Computed values

- 4H-SiC [P6₃mc, #186], defect pair of a S substitutional on C and a vacant Si site, 4H polytype, charge -1, spin 1/2, on the hexagonal site of C and the quasi-cubic site of Si, about C1 symmetry, nucleus: C with 3 Si at 1.79 Å, 3.41 Å from the atom with the most spin: r2SCAN on HSE06 geometries spin-up minus spin-down electron count in the atom's Voronoi cell 0.046 electrons
- monoclinic HfO₂, defect pair of a Ta substitutional on Hf and a N interstitial, charge -3, spin 1/2, about C1 symmetry, nucleus: Hf with 7 O at 2.06 to 2.20 Å, 3.38 Å from the atom with the most spin: r2SCAN on HSE06 geometries spin-up minus spin-down electron count in the atom's Voronoi cell 0.016 electrons